DFT results

With r2SCAN+rVV10 shifted to the HSE06 gap, we obtain for C₁₈H₁₅NO₄ (#2) a refractive index at long wavelengths of 1.89, an electronic permittivity of 3.56, a refractive index at 589 nm of 2.00, a birefringence at long wavelengths of 0.564, a birefringence at 589 nm of 0.726 and a Abbe number of 7.4.
With HSE06, we obtain for Mn₂AtBr₃ (#164) a calculated least direct gap of 3.31 eV and a calculated band gap with spin-orbit coupling of 2.73 eV.
With r²SCAN, we obtain for Pd₆ZnAs₂ (#12) a colour CIELAB (L*) of 81, a colour CIELAB (a*) of 1, a colour CIELAB (b*) of 8 and a colour CIELAB (C*) of 8.
Calculations on Cs₂CaHgSb₂ (#72) with r2SCAN+rVV10 yield a mean Bader basin volume (Cs) of 42.4 Å³, a mean Bader basin volume (Ca) of 16.2 Å³, a mean Bader basin volume (Hg) of 29.5 Å³ and a mean Bader basin volume (Sb) of 51.1 Å³.